compound, symmetry, system, method, remark, result
orthorhombic Ti₂TaAu, No. 40, at the lattice parameters of Ti₂VAu, HSE06, -, computed band gap 0.00 eV
monoclinic LaScAu₂Ga₂, No. 12, -, PBEsol, -, volume 20.5 Å³/atom
tetragonal In₂SeBr₄, No. 139, -, rev-vdW-DF2, -, elastic constant C13 8.97 GPa; elastic constant C33 20.28 GPa; elastic constant C44 6.32 GPa; Poisson's ratio (Hill average) 0.291; longitudinal speed of sound in a polycrystal 2.358 km/s; transverse speed of sound in a polycrystal 1.281 km/s
Ca2SnO4, Pbam, +1.5% biaxial strain in the (001) plane, PBEsol, -, lowest optical phonon at the zone centre (negative if imaginary) 101.0 cm⁻¹
Pt4Pd, R-3m, -, EAM (force field), -, bulk modulus 275 GPa
NaIrS2, R-3m, -, HSE06, -, computed band gap 1.36 eV
trigonal BaMg₂N₂, No. 164, -, r2SCAN, -, lowest optical phonon at the zone centre (negative if imaginary) 83.05 cm⁻¹; mean lattice thermal conductivity at 300 K 5.667 W/(m K); lattice thermal conductivity across the c axis at 300 K 6.646 W/(m K); lattice thermal conductivity along the c axis at 300 K 3.709 W/(m K); mean lattice thermal conductivity at 300 K with a single isotope of each element 5.732 W/(m K)
Pb5Se4Te, R-3m, -, HSE06, -, lattice constant a 4.411 Å; lattice constant c 54.05 Å; density 8.093 g/cm³; mean distance to the nearest neighbour 3.105 Å; shortest distance from Pb to its first shell of neighbours 3.088 Å; longest distance from Pb to its first shell of neighbours 3.226 Å
monoclinic P₂Se, No. 11, (001) in-plane biaxial strain of -0.75%, rVV10, -, lowest optical phonon at the zone centre (negative if imaginary) 62.35 cm⁻¹
monoclinic PdPt₃Te₄, No. 12, -, r2SCAN, -, longitudinal speed of sound in a polycrystal 3.498 km/s; transverse speed of sound in a polycrystal 1.093 km/s; elastic Debye temperature 132.5 K
rhombohedral Mg₂RuGa₃, No. 166, (0001) in-plane biaxial strain of -1%, HSE06, -, lowest optical phonon at the zone centre (negative if imaginary) 58.36 cm⁻¹
tetragonal PdAuIn₂, No. 123, under an applied pressure of 5 GPa, r2SCAN, -, lowest optical phonon at the zone centre (negative if imaginary) 63.23 cm⁻¹
tetragonal CuTl₂PSe₂, No. 119, -, r2SCAN, "metallic, and in good metals electrons carry most of the heat; the lattice part leaves out scattering by electrons, so may be too high", lowest optical phonon at the zone centre (negative if imaginary) 32.28 cm⁻¹; mean lattice thermal conductivity at 300 K 5.405 W/(m K); lattice thermal conductivity across the c axis at 300 K 6.088 W/(m K); mean lattice thermal conductivity at 300 K with a single isotope of each element 5.429 W/(m K)
trigonal BaSr₂O₃, No. 164, -, r2SCAN+D3(BJ), without LO-TO splitting, highest zone-center phonon 438 cm-1
rhombohedral AlFeB₂O₆, No. 148, -, r2SCAN, not the ground state; doubtful, hole mass (harmonic mean over directions) 2.301 m_e
BaPb3Te4, Cmmm, -, HSE06, -, computed band gap 1.53 eV